Calculated properties

According to PET-OMAD-S (machine-learned potential), SnSi7C8 (R3m) has a volume of 11 Å³/atom.

According to DFT (r2SCAN), Zn3BiPAs2 (P-6m2) has a density of 5.228 g/cm³, a mean distance to the nearest neighbour of 2.469 Å, a lattice constant a of 4.514 Å, a lattice constant c of 10.55 Å and a mean distance from the Zn site to its first shell of neighbours of 2.559 Å.

At the MACE-MPA-0 (machine-learned potential) level, ZrVMn (Imma) (remark: without LO-TO splitting) shows a highest zone-center phonon frequency of 264 cm-1.

According to DFT (PBEsol), CeLaRu4 (F-43m) (under 8 GPa pressure) has a lattice constant a of 7.420 Å, a density of 11.11 g/cm³, a mean distance to the nearest neighbour of 2.771 Å, a shortest distance from Ru to its first shell of neighbours of 2.619 Å, a longest distance from Ru to its first shell of neighbours of 2.628 Å and a change in volume of -4.101 %.

According to DFT (PBE), SrSn3Te4 (Pm-3m) has a bulk modulus of 38 GPa.

According to DFT (PBEsol), Sr5Hg4Al (P4/mmm) has a density of states within about 0.2 eV of the Fermi level of 0.622 states/eV per atom.

At the DFT (PBEsol) level, Ag5CuSn2 (Pm) (-0.5% uniaxial strain along [100]) shows a density of states within about 0.2 eV of the Fermi level of 0.258 states/eV per atom, an energy relative to the unstrained cell of 0.121 meV/atom and a uniaxial stress, positive in tension of -0.416 GPa.

At the MACE-MPA-0 (machine-learned potential) level, Zn3Ga2O6 (R3m) shows a volume of 12 Å³/atom.

At the DFT (PBE) level, TiO2 (P3221) shows a lowest optical phonon at the zone centre (negative if imaginary) of -26.77 cm⁻¹.

At the SCAN level, Y4Sb2Te3 (P-43m) (fixed Y4As2Te3 cell) shows a theoretical band gap of 0.0 eV.

At the PW91 level, NaAg3Al (P6/mmm) shows a density of states within about 0.2 eV of the Fermi level of 0.271 states/eV per atom.

According to DFT (PBE), B2NSb (P3m1) has a formation energy of 0.8 eV/atom.